1. bilayer of a-Al2O3 on top of a-InGa3Zn2O8, interstitial H (charge +1; 0.9 Å into the amorphous InGa3Zn2O8 from the interface; nearest its centre are H at 0.0 Å, O at 1.0 Å and O at 1.9 Å) in a stack: PBEsol on HSE06 geometries (remark: atoms' shifts narrowly missed their lab check; one small model of the interface) defect-induced O 1s core-level binding-energy shift without final-state effects, for an individual atom 1.0 Å from the defect centre 1.53 eV, defect-induced O 1s core-level binding-energy shift without final-state effects, for an individual atom 1.9 Å from the defect centre 0.44 eV, defect-induced O 1s core-level binding-energy shift without final-state effects, for an individual atom 2.2 Å from the defect centre 0.24 eV, defect-induced Al 2p core-level binding-energy shift without final-state effects, for an individual atom 2.3 Å from the defect centre 0.48 eV, defect-induced Zn 2p core-level binding-energy shift without final-state effects, for an individual atom 2.3 Å from the defect centre 0.57 eV, initial-state contribution to the defect-induced Ga 2p binding-energy shift ΔE_B of an individual atom 2.5 Å from the defect center (algebraically lower of 2 distinct shifts at that distance) 0.28 eV